First-principles data

Sc2SbTe (P4/mmm)
functional: OFR2
density of states N(E) averaged over approximately E_F ± 0.2 eV: 0.497 states/eV per atom
average Fermi velocity: 5.334 10⁵ m/s

NiCoZrSi₂ (I4̄m2), +2% strain along [001], no Poisson relaxation
functional: DFT-LDA
density of states N(E) averaged over approximately E_F ± 0.2 eV: 0.689 states/eV per atom
spin polarization around the Fermi energy: 4.93 %
maximum atom-resolved spin moment: 0.481 Bohr magnetons